Simulation summary

crystal; system; method; remark; isotropic 47Ti hyperfine parameter at the most spin-polarized atom in charge state +1 [MHz]
substitutional titanium (Ti_Al) with additional hydrogen near the a-Al₂O₃/a-InGaZnO₄ heterointerface; at a depth of 1.3 Å in amorphous Al₂O₃ from interface 1; HSE06; "one site in one model; the passivant doesn't stay bonded at the defect; its depth differs with its charge; this method missed its lab check"; 41.7